IrCu4Al5 (space group C2/m) was studied in GGA-PBEsol, where its energy of formation equals -0.35 eV/atom.

ZrNbZn6 (space group Cmmm) (atomic ordering with Cmmm symmetry) was studied in HSE, where its theoretical band gap equals 0.00 eV.

Within PET-OMat-S (machine-learned potential), Hf2CN (space group Pmm2) is found to have an energy of formation of -1.47 eV/atom.

CaLaPd2Si4 (space group Amm2) was studied in r²SCAN+rVV10, where its density of states within about 0.2 eV of the Fermi level equals 0.387 states/eV per atom.

Within evGW0@PBEsol, gold(III) chloride (AuCl3) (space group P21/c) (pressurized to 8 GPa) is found to have a theoretical smallest direct gap of 2.648 eV.

Within GGA-PBEsol, Ag3InGa2Se6 (space group I-4) is found to have a volume of 25.3 Å³/atom.

Cr2NbVO8 (space group P2/m) (on the lattice of Ti2NbVO8) was studied in GGA-PBEsol, where its net moment equals 0.50 μB/atom.

chalcopyrite zinc tin phosphide (-2% equibiaxial strain in (001)) was studied in B3LYP, where its onset of strong absorption (10 per μm) equals 2.784 eV, its reflectance at 589 nm equals 30.48 %, its refractive index at 589 nm equals 3.460, its extinction coefficient at 589 nm equals 0.125, its refractive index at 193 nm equals 2.035 and its extinction coefficient at 193 nm equals 2.943.

Sc2In2P3F3 (space group C2) was studied in GW (G0W0 from r²SCAN), where its theoretical band gap equals 1.36 eV.

NbRu4Al3 (space group Cmmm) was studied in HSE, where its theoretical band gap equals 0.00 eV.

Within PET-OMat-S (machine-learned potential), VCu3 (space group Fm-3m) is found to have a bulk modulus of 158 GPa.

Within MS-B86bl, Pb3CdS4 (space group P4/mmm) is found to have an energy of formation of -0.40 eV/atom.

Tl6WO12 (space group R-3) (+6.75% [11-20]/[0001] shear strain) was studied in r²SCAN, where its onset of strong absorption (10 per μm) equals 2.355 eV, its reflectance at 589 nm equals 24.13 %, its refractive index at 589 nm equals 2.891, its extinction coefficient at 589 nm equals 0.320, its refractive index at 193 nm equals 1.552 and its extinction coefficient at 193 nm equals 0.928.

PtCoGeSi (space group P4mm) was studied in HSE (remark: doubtful: a missing or small moment may come from starting with too little spin, or none), where its elastic constant C13 equals 168.1 GPa, its elastic constant C33 equals 301.1 GPa and its elastic constant C44 equals 98.56 GPa.

Within HSE, SrPdO3 (space group P63/mmc) (on the lattice of BaPdO3) is found to have a theoretical smallest direct gap of 3.619 eV and a hole mass (harmonic mean over directions) of 2.278 m_e.

C9H8BrNO (space group P-1) (at 2 GPa) was studied in HSE06+D3(BJ), where its theoretical smallest direct gap equals 4.006 eV.

Lu5CSe4 (space group I4) (on the lattice of La5CSe4) was studied in AM05, where its density of states within about 0.2 eV of the Fermi level equals 0.665 states/eV per atom.

Cu3InSn3Bi (space group Pmm2) (pressurized to 3 GPa) was studied in r²SCAN, where its theoretical band gap equals 0.00 eV.

LaScPtCoZn4 (space group Amm2) was studied in PBEsol+DMFT, where its largest lasting moment of a d shell in the paramagnet equals 0.254 μB, its largest instantaneous moment of a d shell equals 1.341 μB and its mass enhancement of the quasiparticles equals 1.202.

MoCo2Ti (space group I4/mmm) (pressurized to 5 GPa) was studied in PET-OMat-S (machine-learned potential), where its volume equals 12.7 Å³/atom.

Within r²SCAN, Sn2Si4GeC (space group Pm) is found to have a lattice constant a of 6.726 Å, a lattice constant b of 3.900 Å, a lattice constant c of 6.793 Å, a density of 4.316 g/cm³, a mean distance to the nearest neighbour of 2.205 Å and a β of the conventional cell of 110.3 °.

Within PET-OMat-S (machine-learned potential), Al5N2As3 (space group R3m) is found to have a shear modulus (Hill average) of 33.51 GPa, a Young's modulus (Hill average) of 88.95 GPa, an elastic constant C11 of 116.0 GPa, an elastic constant C12 of 65.87 GPa, an elastic constant C13 of 55.51 GPa and an elastic constant C33 of 202.5 GPa.

Within DFT-LDA, Pb3AsClBr2 (space group P4/mmm) (remark: doubtful: differences from other cells or methods may come from unequal k-meshes, smearings or other settings) is found to have a shear modulus (Hill average) of 20.45 GPa, a Young's modulus (Hill average) of 53.25 GPa, an elastic constant C11 of 116.9 GPa, an elastic constant C12 of 10.69 GPa, an elastic constant C13 of 7.85 GPa and an elastic constant C33 of 117.2 GPa.

Within mBEEF, Na3AuTe2 (space group I4132) (+2.4% strain applied along the [111] axis) is found to have a theoretical smallest direct gap of 2.699 eV.